DFT results

crystal	symmetry	theory	result
fluorite CdF2	Fm-3m	r2SCAN+rVV10	net spin moment 0.00 Bohr magnetons per atom
K2Mn2S3	P21/m	GGA-PBE	maximum local magnetic moment 3.46 μ_B; saturation magnetic polarisation J$_s$ 0.00 T; energy of the lowest non-ferromagnetic order relative to the ferromagnetic state -542 meV per magnetic atom